Q: What does HSE06 hybrid DFT give for monoclinic Mn2ZrF8 (No. 12)?
A: The calculated VBM–CBM gap is 5.6 eV.

Task: estimate the GW (G0W0 from r2SCAN) result for alpha-CrF4 (No. 136).
Answer: calculated VBM–CBM gap 3.9 eV

Task: estimate the HSE06 hybrid DFT result for rhombohedral CaSc2HfO6 (No. 146).
Answer: calculated VBM–CBM gap 6.3 eV

Q: What does HSE06 hybrid DFT give for CaFe4(PO4)4 (P1)?
A: The calculated VBM–CBM gap is 1.8 eV.

Q: What does HSE06 hybrid DFT give for monoclinic K3NbBr2Cl6 (No. 12)?
A: The calculated VBM–CBM gap is 1.9 eV.

Task: estimate the HSE06 hybrid DFT result for orthorhombic K2Zn5P4 (No. 63).
Answer: calculated VBM–CBM gap 1.7 eV

Q: What does HSE06 hybrid DFT give for trigonal LaFeTeO6 (No. 163)?
A: The calculated VBM–CBM gap is 3.8 eV.

Task: estimate the HSE06 hybrid DFT result for BaAg4Se3 (Cmcm).
Answer: calculated VBM–CBM gap 0.8 eV

Q: What does HSE06 hybrid DFT give for monoclinic KEuCr2O8 (No. 12)?
A: The calculated VBM–CBM gap is 3.3 eV.

Task: estimate the HSE06 hybrid DFT result for triclinic Nb2VSe6 (No. 2).
Answer: calculated VBM–CBM gap 0.3 eV

Q: What does r2SCAN meta-GGA give for orthorhombic Sc5Hf5Ge6 (No. 38)?
A: The calculated VBM–CBM gap is 0.0 eV.

Task: estimate the HSE06 hybrid DFT result for monoclinic K3Ce2HoS6 (No. 12) (remark: 4f levels left out).
Answer: calculated VBM–CBM gap 3.0 eV